Calculated properties

| Formula | Symmetry | Case | Functional | Remark | Result |
|---|---|---|---|---|---|
| bare GaN (10-10) substrate | - | surface Ga atom (bonded to 3 N, and to O of the adsorbate; 0.1 Å below the adsorbate-free surface's top heavy atom) beside reacted acetic acid (split into C2H3O2 (on Ga) and H (on N)), adsorbate coverage of 1.01 per nm² | r2SCAN on r2SCAN+rVV10 geometries | other products may be lower | Bader charge on Ga in the ground state 1.70 e; Bader charge of Ga with the core hole (hole charge included) 2.04 e |
| bare a-InGaZnO4 | - | surface Ga atom (bonded to 3 O, and to F of the adsorbate; 1.1 Å below the adsorbate-free surface's top heavy atom) beside intact adsorbed MoF6, adsorbate coverage of 0.86 per nm² | r2SCAN on r2SCAN+rVV10 geometries | one small patch, and a learned potential made the glass; partly dissociated, with a bond stretched by over 18%; a bond of the surface opens | Bader charge on Ga in the ground state 1.99 e; Bader charge of Ga with the core hole (hole charge included) 2.40 e |
| β-Ga2O3 | No. 12 | aluminum-on-gallium substitution adjacent to interstitial gallium (Al_Ga–Ga_i), charge +3, on the Ga site with 4 O at 1.84 to 1.87 Å, atom: Ga with 4 O at 1.75 to 1.92 Å and 1 Ga at 2.61 Å, part of the defect | r2SCAN meta-GGA | - | ground-state Bader charge of Ga 1.86 e |
| zinc-blende AsGa | No. 216 | oxygen-on-arsenic substitution adjacent to an interstitial hydrogen atom (O_As–H_i), charge +2, atom: Ga with 1 O at 2.05 Å and 3 As at 2.42 to 2.50 Å, 2.1 Å from the defect | r2SCAN meta-GGA | - | ground-state Bader charge of Ga 0.87 e; change in Ga Bader charge relative to the perfect crystal 0.20 e |